DFT results

crystal; symmetry; system; theory; remark; result
Ca1 In1 N1 Sr1; Cmcm; -; PET-MAD-S 1.6 (machine-learned potential); -; "shear modulus (VRH average) 28.36 GPa; E_VRH 69.12 GPa; Poisson's ratio (Hill) 0.219; longitudinal wave speed c_L in a polycrystal 4.244 km/s; shear sound speed (polycrystalline) 2.546 km/s; Debye temperature derived from elastic moduli 289.3 K"
N1 Ti6; P-31m; -; hybrid DFT (HSE06); -; near-Fermi-level density of states (DOS, window half-width ≈ 0.4 eV) 0.479 states/eV per atom
Hf1 N4 Sc4; R-3m; -; DFT (PBEsol); -; K_0 164 GPa
Ag1 Au1 In2 Pd2; Cm; -; PET-MAD-S 1.6 (machine-learned potential); -; mean atomic volume 17.5 Å³ per atom
Ti3Co2Cu; -; (110) film, about 8 Å thick, with Ir for the outermost Co; hybrid DFT (HSE06); -; calculated energy band gap 0.00 eV
ScZnGaO4; Imma; Cd substituting for Ga, 1 in 4; hybrid DFT (HSE06); doubtful: it includes the strain energy of another functional's geometry; substitution energy E_sub 4.60 eV
Cu1 Ga2 La1 Pt4; R-3m; -; hybrid DFT (HSE06); -; calculated energy band gap 0.00 eV
ScBiSe3; P21/m; -; DFT (LDA); doubtful: it includes the strain energy of another functional's geometry; heat of formation -1.06 eV atom⁻¹
Y5SnS4; I4/m; -; hybrid DFT (HSE06); -; near-Fermi-level density of states (DOS, window half-width ≈ 0.2 eV) 0.351 states/eV per atom
Au1 Ba2 Sb1; P4/mmm; -; DFT (r2SCAN); -; near-Fermi-level density of states (DOS, window half-width ≈ 0.4 eV) 0.321 states/eV per atom
Cu3 Ga3 Pd1; P63/m; (0001) surface plane, 4.2 Å slab; DFT (r2SCAN); -; "mean nearest-neighbor separation 2.558 angstrom; film thickness t from the outermost nuclear positions 2.418 angstrom; minimum nearest-neighbour distance 2.549 angstrom"
Ga1 Rh1 V2; I4/mmm; -; hybrid DFT (HSE06); -; calculated energy band gap 0.00 eV